First-principles data

## gas-phase reaction Al2Me6 → 2 AlMe3
a collision-limit estimate on CCSD(T)//PBE0-D3(BJ) results
remark: not checked against measurements
log10 of an upper bound on the high-pressure rate constant in s⁻¹ (200 °C): 10.3
log10 of an upper bound on the high-pressure rate constant in s⁻¹ (300 °C): 11.8
log10 of an upper bound on the high-pressure rate constant in s⁻¹ (400 °C): 12.7

## gas-phase reaction ZrCpBr3 → ZrCpBr2 + Br
a collision-limit estimate on r2SCAN-D4//PBE0-D3(BJ) results
remark: not checked against measurements
log10 of an upper bound on the high-pressure rate constant in s⁻¹ (200 °C): -25.3
log10 of an upper bound on the high-pressure rate constant in s⁻¹ (300 °C): -17.8
log10 of an upper bound on the high-pressure rate constant in s⁻¹ (400 °C): -12.5

## gas-phase reaction BHMe2 → BMe2 + H
a collision-limit estimate on PBE0-D3(BJ) results
remark: not checked against measurements
log10 of an upper bound on the high-pressure rate constant in s⁻¹ (200 °C): -29.0
log10 of an upper bound on the high-pressure rate constant in s⁻¹ (300 °C): -21.0
log10 of an upper bound on the high-pressure rate constant in s⁻¹ (400 °C): -15.3

## gas-phase reaction PMe2(OH) → PMe2 + OH
a collision-limit estimate on ωB97M(2)//PBE0-D3(BJ) results
remark: not checked against measurements
log10 of an upper bound on the high-pressure rate constant in s⁻¹ (200 °C): -27.0
log10 of an upper bound on the high-pressure rate constant in s⁻¹ (300 °C): -19.1
log10 of an upper bound on the high-pressure rate constant in s⁻¹ (400 °C): -13.6

## gas-phase reaction SiMe3(iPr-amd) → SiMe3 + iPr-amd, iPr-amd: N,N'-diisopropylacetamidinato
a collision-limit estimate on ωB97M(2)//PBE0-D3(BJ) results
remark: not checked against measurements
log10 of an upper bound on the high-pressure rate constant in s⁻¹ (200 °C): -22.4
log10 of an upper bound on the high-pressure rate constant in s⁻¹ (300 °C): -14.8
log10 of an upper bound on the high-pressure rate constant in s⁻¹ (400 °C): -9.5

## gas-phase reaction GeH3(OiPr) → GeH3 + OiPr
a collision-limit estimate on CCSD(T)//PBE0-D3(BJ) results
remark: not checked against measurements
log10 of an upper bound on the high-pressure rate constant in s⁻¹ (200 °C): -22.9
log10 of an upper bound on the high-pressure rate constant in s⁻¹ (300 °C): -15.7
log10 of an upper bound on the high-pressure rate constant in s⁻¹ (400 °C): -10.6

## gas-phase reaction [Ga(CF3)3]2 → 2 Ga(CF3)3
a collision-limit estimate on r2SCAN-D4//PBE0-D3(BJ) results
remark: not checked against measurements; the dimer is a loose pair
log10 of an upper bound on the high-pressure rate constant in s⁻¹ (200 °C): 9.8
log10 of an upper bound on the high-pressure rate constant in s⁻¹ (300 °C): 11.5
log10 of an upper bound on the high-pressure rate constant in s⁻¹ (400 °C): 12.8

## the gas-phase reaction Ir(C5Me5)(cod) → Ir(cod) + C5Me5, cod: 1,5-cyclooctadiene
a collision-limit estimate on PBE0-D3(BJ) results
remark: not checked against measurements
log10 of an upper bound on the high-pressure rate constant in s⁻¹ (200 °C): -29.4
log10 of an upper bound on the high-pressure rate constant in s⁻¹ (300 °C): -20.4
log10 of an upper bound on the high-pressure rate constant in s⁻¹ (400 °C): -14.2

## the gas-phase reaction Zn(OMe)2 → Zn(OMe) + OMe
a collision-limit estimate on ωB97M(2)//PBE0-D3(BJ) results
remark: not checked against measurements
log10 of an upper bound on the high-pressure rate constant in s⁻¹ (200 °C): -19.7
log10 of an upper bound on the high-pressure rate constant in s⁻¹ (300 °C): -13.0
log10 of an upper bound on the high-pressure rate constant in s⁻¹ (400 °C): -8.3

## gas-phase reaction ZrF2(OH)2 → ZrF2(OH) + OH
a collision-limit estimate on r2SCAN-D4//PBE0-D3(BJ) results
remark: not checked against measurements
log10 of an upper bound on the high-pressure rate constant in s⁻¹ (200 °C): -39.9
log10 of an upper bound on the high-pressure rate constant in s⁻¹ (300 °C): -30.0
log10 of an upper bound on the high-pressure rate constant in s⁻¹ (400 °C): -23.0

## the gas-phase reaction AlMe2(OSiH3) → AlMe(OSiH3) + Me
a collision-limit estimate on CCSD(T)//PBE0-D3(BJ) results
remark: not checked against measurements
log10 of an upper bound on the high-pressure rate constant in s⁻¹ (200 °C): -21.2
log10 of an upper bound on the high-pressure rate constant in s⁻¹ (300 °C): -14.5
log10 of an upper bound on the high-pressure rate constant in s⁻¹ (400 °C): -9.9

## gas-phase reaction MgBr → Mg + Br
a collision-limit estimate on CCSD(T)//PBE0-D3(BJ) results
remark: not checked against measurements
log10 of an upper bound on the high-pressure rate constant in s⁻¹ (200 °C): -13.5
log10 of an upper bound on the high-pressure rate constant in s⁻¹ (300 °C): -8.7
log10 of an upper bound on the high-pressure rate constant in s⁻¹ (400 °C): -5.3

## gas-phase reaction [BH2Br]2 → 2 BH2Br
a collision-limit estimate on ωB97M(2)//PBE0-D3(BJ) results
remark: not checked against measurements
log10 of an upper bound on the high-pressure rate constant in s⁻¹ (200 °C): 8.2
log10 of an upper bound on the high-pressure rate constant in s⁻¹ (300 °C): 10.0
log10 of an upper bound on the high-pressure rate constant in s⁻¹ (400 °C): 11.2

## gas-phase reaction GaF2 → GaF + F
a collision-limit estimate on r2SCAN-D4//PBE0-D3(BJ) results
remark: not checked against measurements
log10 of an upper bound on the high-pressure rate constant in s⁻¹ (200 °C): -17.8
log10 of an upper bound on the high-pressure rate constant in s⁻¹ (300 °C): -11.9
log10 of an upper bound on the high-pressure rate constant in s⁻¹ (400 °C): -7.9

## gas-phase reaction BiFCl2 → BiCl2 + F
a collision-limit estimate on r2SCAN-D4//PBE0-D3(BJ) results
remark: not checked against measurements
log10 of an upper bound on the high-pressure rate constant in s⁻¹ (200 °C): -28.2
log10 of an upper bound on the high-pressure rate constant in s⁻¹ (300 °C): -20.4
log10 of an upper bound on the high-pressure rate constant in s⁻¹ (400 °C): -14.9

## gas-phase reaction Cu(hfac)2 → Cu(hfac) + hfac, hfac: hexafluoroacetylacetonato
a collision-limit estimate on ωB97M-V//PBE0-D3(BJ) results
remark: not checked against measurements
log10 of an upper bound on the high-pressure rate constant in s⁻¹ (200 °C): -12.3
log10 of an upper bound on the high-pressure rate constant in s⁻¹ (300 °C): -6.3
log10 of an upper bound on the high-pressure rate constant in s⁻¹ (400 °C): -2.2

## gas-phase reaction AgCl → Ag + Cl
a collision-limit estimate on ωB97M(2)//PBE0-D3(BJ) results
remark: not checked against measurements
log10 of an upper bound on the high-pressure rate constant in s⁻¹ (200 °C): -19.6
log10 of an upper bound on the high-pressure rate constant in s⁻¹ (300 °C): -13.6
log10 of an upper bound on the high-pressure rate constant in s⁻¹ (400 °C): -9.4

## gas-phase reaction In(OiPr)3 → In(OiPr)2 + OiPr
a collision-limit estimate on ωB97M-V//PBE0-D3(BJ) results
remark: not checked against measurements
log10 of an upper bound on the high-pressure rate constant in s⁻¹ (200 °C): -13.1
log10 of an upper bound on the high-pressure rate constant in s⁻¹ (300 °C): -7.1
log10 of an upper bound on the high-pressure rate constant in s⁻¹ (400 °C): -3.0

## gas-phase reaction AuMe3(PMe3) → AuMe2(PMe3) + Me
a collision-limit estimate on CCSD(T)//PBE0-D3(BJ) results
remark: not checked against measurements
log10 of an upper bound on the high-pressure rate constant in s⁻¹ (200 °C): -7.3
log10 of an upper bound on the high-pressure rate constant in s⁻¹ (300 °C): -2.7
log10 of an upper bound on the high-pressure rate constant in s⁻¹ (400 °C): 0.6

## gas-phase reaction SbH2Ph → SbH2 + Ph
a collision-limit estimate on r2SCAN-D4//PBE0-D3(BJ) results
remark: not checked against measurements
log10 of an upper bound on the high-pressure rate constant in s⁻¹ (200 °C): -10.1
log10 of an upper bound on the high-pressure rate constant in s⁻¹ (300 °C): -5.3
log10 of an upper bound on the high-pressure rate constant in s⁻¹ (400 °C): -1.9

## gas-phase reaction Ta(NMe2)5 → Ta(NMe2)4 + NMe2
a collision-limit estimate on r2SCAN-D4//PBE0-D3(BJ) results
remark: not checked against measurements
log10 of an upper bound on the high-pressure rate constant in s⁻¹ (200 °C): -8.7
log10 of an upper bound on the high-pressure rate constant in s⁻¹ (300 °C): -3.6
log10 of an upper bound on the high-pressure rate constant in s⁻¹ (400 °C): -0.1

## gas-phase reaction As(vinyl)Cl2 → AsCl2 + vinyl
a collision-limit estimate on ωB97M(2)//PBE0-D3(BJ) results
remark: not checked against measurements
log10 of an upper bound on the high-pressure rate constant in s⁻¹ (200 °C): -14.1
log10 of an upper bound on the high-pressure rate constant in s⁻¹ (300 °C): -8.4
log10 of an upper bound on the high-pressure rate constant in s⁻¹ (400 °C): -4.3

## the gas-phase reaction BI → B + I
a collision-limit estimate on r2SCAN-D4//PBE0-D3(BJ) results
remark: not checked against measurements
log10 of an upper bound on the high-pressure rate constant in s⁻¹ (200 °C): -21.5
log10 of an upper bound on the high-pressure rate constant in s⁻¹ (300 °C): -15.0
log10 of an upper bound on the high-pressure rate constant in s⁻¹ (400 °C): -10.5

## gas-phase reaction Co(dmae)3 → Co(dmae)2 + dmae, dmae: 2-dimethylaminoethoxo
a collision-limit estimate on ωB97M(2)//PBE0-D3(BJ) results
remark: not checked against measurements; a ground state's spin is unsure
log10 of an upper bound on the high-pressure rate constant in s⁻¹ (200 °C): 2.8
log10 of an upper bound on the high-pressure rate constant in s⁻¹ (300 °C): 5.9
log10 of an upper bound on the high-pressure rate constant in s⁻¹ (400 °C): 8.1